At the DFT (PBEsol) level, Cr at the Σ3 (111)[1-10] symmetric tilt grain boundary in bcc Mo (one solute atom per 0.69 nm²) (remark: the same calculation in r2SCAN missed its lab check) shows an E_seg at the most favorable segregation site, relative to a substitutional site in bulk Mo (negative if bound) of -0.66 eV.

At the RPBE level, Y segregated to the coincidence interface between Mo(001) and TiN(001) (one solute atom per 0.79 nm², matched at 8:9 surface cells, rotated by 45°, TiN strained by -0.7% and -0.7%) (remark: not checked against measurements; an idealized interface, with no sites tried inside the TiN) shows an E_seg at the most favorable segregation site, relative to a substitutional site in bulk Mo (negative if bound) of -2.45 eV.